Cs<sub>2</sub>CdS<sub>2</sub> (cesium cadmium sulfide) (space group Ibam), (010) in-plane biaxial strain of +1.6%
functional: MS1
strain energy per atom: 1.774 meV per atom
average in-plane stress (tensile positive): 0.569 GPa

Na<sub>2</sub>SnZrSe<sub>2</sub>S<sub>2</sub> (space group P2/m)
functional: SevenNet-l3i5 (machine-learned potential)
E<sub>f</sub>: -1.10 eV per atom

BaCaSn2O6 (space group Imm2)
functional: rigid-ion Morse (force field)
remark: without LO-TO splitting
top zone-centre optical mode: 843 1/cm

ordered Mg<sub>0.25</sub>Cd<sub>0.25</sub>Zn<sub>0.5</sub>Se<sub>0.5</sub>S<sub>0.5</sub> (space group C2)
functional: vdW-DF2
reciprocal of the direction-averaged inverse hole effective mass: 0.330 mₑ
Γ-point frequency of the computational cell's topmost phonon branch: 329.3 1/cm
ΔH<sub>mix</sub> relative to MgCdZn<sub>2</sub>Se<sub>4</sub> (I-42m) and MgCdZn<sub>2</sub>S<sub>4</sub> (I-42m): 5.706 meV per atom

intermetallic LuScTi<sub>4</sub>Co<sub>6</sub> (space group I4/mmm), at a pressure of 7.5 GPa
functional: LDA (VWN)
density of states N(E) averaged over approximately E<sub>F</sub> ± 0.4 eV: 1.060 states/eV per atom
largest on-site spin moment: 0.000 μ_B

ordered ScTa<sub>0.5</sub>Nb<sub>0.5</sub>Ge (space group P-4m2)
functional: MACE-MPA-0 (machine-learned potential)
lowest q = 0 optical phonon frequency ν<sub>opt</sub> (minus sign if imaginary): 106.9 1/cm

tetragonal silicon disulfide, +1.5% axial strain in the [110] direction
functional: HSE06
calculated band-gap energy: 4.28 eV

ω-zirconium
functional: EAM (force field)
lowest q = 0 optical phonon frequency ν<sub>opt</sub> (minus sign if imaginary): -63.99 1/cm